Computed values

Q: What does LDA give for RuSi2 (P4/mmm, tetragonal)?
A: The average DOS within approximately ±0.2 eV of the Fermi level is 0.267 states/eV per atom, the average vF is 4.234 10⁵ m/s, the Hill-averaged shear modulus GH is 104.8 GPa, the Hill-averaged Young's modulus is 266.9 GPa, the C11 is 360.0 GPa and the C12 is 82.36 GPa.

Task: estimate the r²SCAN result for AlNiPdTi (P-6m2, hexagonal) (-2% biaxial strain in the (10-10) plane).
Answer: lattice constant c 7.816 Å, ρ_calc 7.043 g/cm³, mean nearest-neighbour distance 2.479 Å, shortest Ti–neighbor distance in the first coordination shell 2.590 Å, longest Ti–X distance (X = first-shell neighbor) 2.973 Å and out-of-plane strain normal to (10-10) 1.845 %